Computed values

Experimentally, unstrained ZnSnP2 (I-42d) has a band gap of 1.66 eV (298 K, direct). We ran B3LYP on chalcopyrite ZnSnP2 (space group I-42d) (+2% biaxial strain in the (001) plane) and found that its theoretical smallest direct gap is 1.718 eV and its median energy of the optical transitions is 4.974 eV.
When ordered Ga0.5Al0.5P0.5As0.5 (space group #156) (+3% biaxial strain in (0001), no Poisson relaxation) is calculated with PBEsol (remark: doubtful), the static permittivity is 13.8.
When high-pressure cubic PdF2 is calculated with WC, the density of states within about 0.4 eV of the Fermi level is 0.722 states/eV per atom.
When MoRu5CoAl5 (space group #119) is calculated with PET-OMat-S (machine-learned potential), the lowest optical phonon at the zone centre (negative if imaginary) is 120.7 cm⁻¹.